Computed values

| Formula | Case | Functional | Remark | Result |
|---|---|---|---|---|
| C–O bond scission in cyclo[C(CH$_{3}$)(O)CHCHCHCH]* giving (MeCp)* + O* on Pt(111) | - | harmonic transition-state theory on rev-vdW-DF2 | this method missed its lab check on barriers | 200 °C forward rate constant, log10(k/s⁻¹) 3.5; 300 °C forward rate constant, log10(k/s⁻¹) 5.3; 400 °C forward rate constant, log10(k/s⁻¹) 6.5; log₁₀(k_−1/s⁻¹), reverse step, per site with θ = 1 for each reacting adsorbate, T = 300 °C 3.2 |
| SiO$_{2}$/Al$_{0.25}$Ga$_{0.75}$N stack with interfaces on the polar Al$_{0.25}$Ga$_{0.75}$N faces | added O atom (bonded to 1 Al at 1.80 Å and 2 Ga at 1.90 to 1.92 Å; 1.1 Å into the Al0.25Ga0.75N from the interface at the N face (000-1) of Al0.25Ga0.75N) at an N dangling bond (backed by two Ga and one Al) with O in place of the N (charge 0; 1.1 Å into the Al0.25Ga0.75N from the interface at the N face (000-1) of Al0.25Ga0.75N) in a stack | PBEsol ΔSCF on HSE06 geometries | atoms' shifts narrowly missed their lab check; one small model of the interface; includes this model's interface dipole | ΔBE(O 1s) vs. the interior mean of defect-free amorphous SiO$_{2}$ -0.22 eV; oxygen 1s chemical shift excluding final-state screening, referred to the average photoemission line inside the amorphous SiO$_{2}$ film without the defect 1.11 eV; O 1s final-state shift, referenced to the mean peak position in the interior of the pristine amorphous SiO$_{2}$ -1.33 eV |